YTaON₂ (Cmcm, #63) | DFT-r2SCAN | formation energy from the elements: -2.2 eV/atom
Zn2BeS3 (Imm2) | DFT-HSE06 | calculated smallest direct gap: 4.19 eV
KTa(BO3)2 (R-3) | DFT-r2SCAN | volume per atom: 13 Å³ per atom
4H-SiC crystal grown in hydrogen (10^0 bar, 1600 °C, anion share 1) with Al incorporated at 10^20.1 cm⁻³ | VASP (PBEsol with hybrid band edges) (remark: hydrogen from H2 or its compound with the anion, whichever gives it the lower chemical potential) | log₁₀ of the hole density in cm⁻³: 17.44 | log₁₀ of the charge carried by compensating defects in e per cm³: 18.18 | supersaturation (μ − μ_sat): 0.385 eV
Rh3In4Ge3 (R-3m) | DFT-r2SCAN | volume per atom: 19 Å³ per atom
LaRuSi (P4/nmm) | DFT-r2SCAN | formation energy from the elements: -0.8 eV/atom
LiCuSb (F-43m) | DFT-r2SCAN | net magnetic moment μ: 0.0 μB/atom
ErYIr₂ (Fm3̄m, #225) | DFT-r2SCAN (remark: 4f moments left out; the magnetic order is undecided) | maximum magnetic moment on an individual atom: 0.21 μ_B | magnetization: 0.00 T | unsigned degree of spin polarisation at E_F: 0.0 % | energetic preference for ferromagnetism over the lowest-lying alternative ordering: -3 meV per magnetic atom